Calculated properties

According to r²SCAN, zinc telluride (F-43m) (under uniaxial tension along [110], all other stress components relaxed) has a true tensile stress (at 15% tensile strain) of 6.60 GPa, a true tensile stress (at 17.5% tensile strain) of 7.06 GPa, a true tensile stress (at 20% tensile strain) of 7.40 GPa, a true tensile stress (at 22.5% tensile strain) of 7.57 GPa, a true tensile stress (at 25% tensile strain) of 7.68 GPa and a true tensile stress (at 27.5% tensile strain) of 7.70 GPa.
According to r²SCAN, a Ga atom (neighbours O at 1.84, 1.86 and 2.16 Å; nearest metal Zn at 2.99 Å; 2.95 Å from the defect) with the most spin in its sphere at an O vacancy with one H 3.6 Å away (charge 0; as H on metal; the missing O was bonded to 1 In, 2 Ga and 1 Zn; the metals nearest to the vacant site are Ga at 1.8 Å, Zn at 2.7 Å, Ga at 3.0 Å, Ga at 3.4 Å and Ga at 3.7 Å) in a-InGaZnO4 at a low density of 4.75 g/cm³ (remark: not checked against measurements; a learned potential made the glass; this method's Ga and In couplings were 30 to 70% too small in two measured radicals; the isotropic part lacks core polarization; this form is never the stable one in HSE06) has an isotropic ⁶⁹Ga hyperfine coupling of 4288 MHz, a principal ⁶⁹Ga hyperfine value (smallest in size) of 4214 MHz, a principal ⁶⁹Ga hyperfine value (middle in size) of 4216 MHz and a principal ⁶⁹Ga hyperfine value (largest in size) of 4435 MHz.